Simulation summary

Formula  Space group  System  Theory  Remark  Surface energy [J/m2]
HoNi4Al  Cmmm  (221) surface, no spin  r2SCAN meta-GGA  -  2.0
BeCuLaSi$_2$S$_7$(01$\bar{1}$2) slab  No. 144  -  r2SCAN meta-GGA  may be polar  0.6
Al$_3$Rh$_2$NiY$_3$(21$\bar{3}$0) slab  No. 189  spin polarisation off  DFT (PBEsol)  -  1.6
Ni$_2$Ta$_3$Th(21$\bar{3}$0) slab  No. 191  spin polarisation off  r2SCAN meta-GGA  -  2.2
Ti3P  I-4  (001) surface  r2SCAN meta-GGA  -  2.2
NiCo(0 0 1) slab  No. 51  -  DFT (PBEsol)  -  2.6
Zr$_3$P(1 1 2) slab  No. 82  -  r2SCAN meta-GGA  -  1.9
YMgIr  P-62m  (10-11) surface  r2SCAN meta-GGA  -  1.4
Cd$_3$GeO$_5$(0 0 1) slab  No. 4  -  r2SCAN meta-GGA  -  0.9
SnInPt$_4$(1 1 3) slab  No. 38  -  r2SCAN meta-GGA  -  1.1
Ta$_2$ZrC$_2$(1 0 5) slab  No. 71  -  r2SCAN meta-GGA  -  2.5
TaZrB$_4$(0001) slab  No. 191  -  r2SCAN meta-GGA  -  3.2